Computed values

BEEF-vdW, on RPBE's structures predicts that the (001) face of Hf10CuC8S4 [P2/m, #10] (slab: large) has a F adsorption energy (BEEF-vdW) of 0.65 eV.
BEEF-vdW, on RPBE's structures predicts that the (001) surface of Pd2AlTe [P4/nmm] has a F adsorption energy (BEEF-vdW) of 0.69 eV.